Calculated properties

Pt3Si (I4/mcm) by r²SCAN => density of states within about 0.4 eV of the Fermi level 0.349 states/eV per atom
AlB2-type NbB2 (P6/mmm), neutral H interstitial, 24-atom cell by GGA-PBEsol => density of states within about 0.4 eV of the Fermi level 0.319 states/eV per atom
Ru6TaTi (P4/mmm), C(i)^{0} defect, supercell of 32 atoms by N12 => density of states within about 0.4 eV of the Fermi level 1.056 states/eV per atom
Ag4Ba2InSn3 (P-4m2), In(Ba)^{0} defect, supercell of 30 atoms by optB88-vdW => density of states within about 0.4 eV of the Fermi level 0.495 states/eV per atom
YB4 (P4/mbm), Te substituting for B (site 2 of 3), 1 in 32 by r²SCAN => density of states within about 0.4 eV of the Fermi level 0.136 states/eV per atom
HfO9Sr3V2 (P-3m1) by BEEF-vdW => density of states within about 0.4 eV of the Fermi level 0.245 states/eV per atom, spin polarisation near the Fermi level 74.91 %, largest spin moment on one atom 0.967 μB
IrCo6Ni5 (Cmmm), neutral Ni vacancy (site 3 of 3), 36-atom cell by N12 => density of states within about 0.4 eV of the Fermi level 1.337 states/eV per atom, spin polarisation near the Fermi level -55.21 %, net spin moment of the cell 39.92 μB, largest spin moment on one atom 1.664 μB
As2BaCu6 (P4/mmm), P(As) defect, 1 out of 8 by rev-vdW-DF2 => density of states within about 0.4 eV of the Fermi level 0.300 states/eV per atom
AlCoCu (P3m1), V(Cu)^{0} defect, supercell of 27 atoms by BLYP => density of states within about 0.4 eV of the Fermi level 0.848 states/eV per atom, spin polarisation near the Fermi level -45.17 %, net spin moment of the cell 9.968 μB, largest spin moment on one atom 1.161 μB
InPd3 (Pm-3m), Cu(In) defect, 12.5% Cu-doped by vdW-DF-C09 => density of states within about 0.4 eV of the Fermi level 0.815 states/eV per atom
ScGe (Cmcm) by LDA => density of states within about 0.4 eV of the Fermi level 0.508 states/eV per atom
AsMnORh (P4/nmm), V(Mn)^{0} defect, supercell of 32 atoms by BEEF-vdW => density of states within about 0.4 eV of the Fermi level 0.247 states/eV per atom, spin polarisation near the Fermi level 25.97 %, net spin moment of the cell 5.375 μB, largest spin moment on one atom 4.239 μB
AsBi2PSc4 (P2/m), V(Sc)^{0} defect (next to 1 As, 3 Bi and 2 P), supercell of 32 atoms by HSEsol => density of states within about 0.4 eV of the Fermi level 0.238 states/eV per atom
B2Mn (P6/mmm), Si(Mn) defect, 1 out of 8 by HISS (remark: not the ground state) => density of states within about 0.4 eV of the Fermi level 0.224 states/eV per atom, spin polarisation near the Fermi level 37.00 %, net spin moment of the cell 23.97 μB, largest spin moment on one atom 3.514 μB
Ir2PdZn4 (I4/mmm), V(Ir)^{0} defect, supercell of 28 atoms by GGA-PBEsol => density of states within about 0.4 eV of the Fermi level 0.307 states/eV per atom
Ta2Mo2CN (P-3m1) by AM05 => density of states within about 0.4 eV of the Fermi level 0.563 states/eV per atom